Computed values

- tetragonal PbCdSSe (I4̄m2): r²SCAN E_f -0.6 eV per atom
- orthorhombic Ni₂GeSi (Pmm2): DFT-LDA E_f -0.3 eV per atom
- TiMoN2 (P-6m2): PET-MAD-S 1.6 (machine-learned potential) E_f -1.2 eV per atom
- tetragonal Nb₂Ta₂Na₃KO₁₂ (P4̄m2): GGA-PBEsol (remark: doubtful: it includes the strain energy of another functional's geometry) E_f -2.6 eV per atom
- orthorhombic CoFeB (Pbcm): MACE-MPA-0 (machine-learned potential) E_f -0.3 eV per atom
- orthorhombic In₂TeS (Pmn2₁): SevenNet-0 (machine-learned potential) E_f -0.4 eV per atom
- cubic GaInPt (F4̄3m): GGA-PBE E_f -0.5 eV per atom
- trigonal GeSi₃C₃Sn (P3m1): r²SCAN (remark: doubtful: it includes the strain energy of another functional's geometry) E_f 0.4 eV per atom
- 3R-niobium diselenide: rev-vdW-DF2 E_f -0.9 eV per atom
- SiGe3O8 (P3m1): PBEsol+D3(BJ) (remark: doubtful: it includes the strain energy of another functional's geometry) E_f -1.6 eV per atom
- CuAu3Ag2Sn2 (Pn-3m): r2SCAN+rVV10 (remark: doubtful: it includes the strain energy of another functional's geometry) E_f 0.0 eV per atom
- monoclinic AlInSc₂N₄ (Cm): r²SCAN E_f -1.4 eV per atom
- trigonal SnSi₂Ge (P3m1): r²SCAN E_f 0.1 eV per atom
- ScInGa2O6 (R3): GGA-PBEsol E_f -2.3 eV per atom
- monoclinic AlBSbAs (Pm): MACE-MPA-0 (machine-learned potential) E_f 0.1 eV per atom
- orthorhombic K₂PO₃F (dipotassium monofluorophosphate) (Pnma): LAK (remark: doubtful: it includes the strain energy of another functional's geometry) E_f -2.7 eV per atom
- monoclinic Sn₂CdMgSi₄O₁₂ (C2): GGA-PBEsol E_f -2.4 eV per atom
- rhombohedral GeSb₂Te₄ (GST124) (R3̄m): r²SCAN E_f 0.0 eV per atom [lab value: formation enthalpy -79.14 kJ/mol (layered tetradymite-like, 298 K, silver-saturated, extrapolated from 455-505 K, EMF of galvanic cells)]
- rhombohedral InScO₃ (R3̄): WC (remark: doubtful: it includes the strain energy of another functional's geometry) E_f -2.6 eV per atom
- In3Ga2P2As3 (R3m): MACE-MPA-0+D3(BJ) (machine-learned potential) E_f -0.2 eV per atom
- monoclinic Sn₂GeCSi₈ (Cm): DFT-LDA (remark: doubtful: it includes the strain energy of another functional's geometry) E_f 0.3 eV per atom
- Mg3ZnSSeTe2 (Pm): AM05 E_f -0.8 eV per atom
- hexagonal W₂TaN₃ (P6̄m2): r²SCAN E_f -0.5 eV per atom
- tetragonal VTiO₄ (I4̄m2): r²SCAN (remark: doubtful: it includes the strain energy of another functional's geometry) E_f -2.9 eV per atom